DFT results

Compound  Symmetry  Method  Bulk modulus [GPa]
HfSSe  Pnma  DFT-PBEsol  84